Computed values

[PET-OMat-S+D3(BJ) (machine-learned potential)] HfZrNiS₄ (space group Cm), +2% biaxial strain in the (001) plane, other dimensions held: minimum optical phonon frequency ω_min at the Γ point (imaginary modes negative) = 93.44 cm⁻¹
[PET-OMat-S (machine-learned potential)] Cs₂H₂FCl₃ (space group Fmm2): V/N = 29.5 Å^3/atom
[HSE06+D3(BJ)] ordered Hf₀.₅Ti₀.₅O₃ (space group Pm) (remark: doubtful): conduction-band effective mass = 2.69 mₑ
[DFT-PBEsol] Ga8N5P3 (space group P3m1): elastic tensor component C44 = 59.38 GPa, Voigt-Reuss-Hill Poisson ratio ν_VRH = 0.267, HV (empirical estimate) = 10.43 GPa, longitudinal wave velocity of the polycrystalline aggregate = 6.452 km/s, polycrystalline transverse sound velocity = 3.635 km/s, θD from elastic constants = 495.9 K